Computed values

formula & space group & system & functional & remark & result & lab value \\
\hline
AlNaSe$_2$(100) & I4/mcm & 15.1 Å film & HSE06 & - & ionization potential 6.73 eV & - \\
ScTiSi & P4/nmm & V substituting for Ti, 1 in 8 & PBEsol & - & electronic DOS in a window of about ±0.4 eV centered on the Fermi energy 0.914 states/eV per atom & - \\
Hf4Se & - & (100) film, about 8 Å thick & PBEsol & - & work function φ 3.33 eV & - \\
Zr3Pt4Si4 & C2/m & Al substituting for Si (next to 6 Pt and 3 Zr), 1 in 12 & SOGGA & - & electronic DOS in a window of about ±0.4 eV centered on the Fermi energy 0.351 states/eV per atom & - \\
Hf$_5$ScC$_6$(010) & C2/m & 9.8 Å film & r2SCAN & - & surface energy σ 3.72 J/m² & - \\
FeTi$_5$N$_6$(010) & C2/m & 13.4 Å film & HSE06 & not the ground state & electronic DOS in a window of about ±0.2 eV centered on the Fermi energy 0.201 states/eV per atom; electron spin polarization in an energy window around E$_F$ -5.57 %; largest single-site spin moment (m$_{max}$) 3.580 μ_B & - \\
Nb$_3$S$_4$ & P6$_3$/m & Ga substitutional on Nb, 1 in 12 & HSE06 & - & electronic DOS in a window of about ±0.4 eV centered on the Fermi energy 0.181 states/eV per atom & - \\
GeSb$_4$S$_7$ & P-3m1 & neutral vacancy on the S sublattice (site 3 of 4), 36-atom cell & r²SCAN50 & doubtful & calculated maximum gap around the Fermi energy 2.211 eV; calculated highest occupied to lowest unoccupied eigenvalue gap 2.211 eV & - \\
beta-GaCo & - & Ca substitutional on Ga, 25% Ca & r2SCAN & - & electronic DOS in a window of about ±0.4 eV centered on the Fermi energy 0.463 states/eV per atom & - \\
melilite-type FeBa$_2$Ge$_2$O$_7$ & - & - & r2SCAN & - & length of lattice vector a 8.513 Å; cell length c 5.482 Å & a = 8.475, c = 5.496 Å (melilite type, X-ray diffraction) \\
ZnBeTe$_2$(11-20) & P3m1 & 4.1 Å film & PBEsol & - & surface energy σ 0.29 J/m² & - \\
Mg$_2$SeTe & Cm & - & BEEF-vdW & - & calculated maximum gap around the Fermi energy 2.256 eV; calculated highest occupied to lowest unoccupied eigenvalue gap 2.256 eV & - \\
AsO$_2$ & - & two-dimensional crystal & LDA & - & calculated maximum gap around the Fermi energy 3.377 eV; calculated highest occupied to lowest unoccupied eigenvalue gap 3.377 eV & - \\
PdNbTiHf(110) & P4mm & 6.9 Å film & HSE06 & doubtful: it includes the strain energy of another functional's geometry & surface energy σ 2.07 J/m² & - \\
HfMo2N3 & P6322 & (10-10) surface, 4.3 Å film & WC & doubtful: it includes the strain energy of another functional's geometry & surface energy σ 2.82 J/m² & - \\
Au$_{10}$CaBa & Pmmm & - & r2SCAN & - & length of lattice vector a 4.620 Å; b 5.664 Å; cell length c 9.824 Å & - \\
AgNiMg$_2$ & Fm-3m & neutral vacancy on the Mg sublattice, 32-atom cell & LDA & - & electronic DOS in a window of about ±0.4 eV centered on the Fermi energy 0.430 states/eV per atom & - \\
Sn$_4$Cu$_2$Ni(001) & C2/m & 10.3 Å film & PBEsol & - & work function φ 4.34 eV & - \\
Ti$_4$Zr$_3$N$_7$ & R-3m & - & MACE-MPA-0 (machine-learned potential) & - & bulk elastic modulus 257 GPa & - \\
Hg$_{19}$Cs$_5$ & I4/m & Au substitutional on Hg (4-fold site), 1 in 19 & HSE06 & doubtful: it includes the strain energy of another functional's geometry & substitutional energy 0.05 eV & - \\
Ag5Al & P-62m & (10-10) surface, 12.8 Å film & HSE06 & doubtful & work function φ 4.10 eV & - \\
BaCaPb & Pnma & (100) surface, 8.8 Å film & HSE12s & doubtful: the cells may differ in a second way, such as a distortion that only some of them made, so their differences needn't come from the stated change & work function φ 3.63 eV & - \\
Ta2MnRu & P4/mmm & (110) surface, 8.7 Å film & PBEsol & - & work function φ 4.69 eV & - \\
BiSr$_8$Sb$_5$ & I-4 & neutral vacancy on the Sb sublattice (site 2 of 2), 28-atom cell & vdW-DF3-opt1 & - & electronic DOS in a window of about ±0.4 eV centered on the Fermi energy 0.471 states/eV per atom & - \\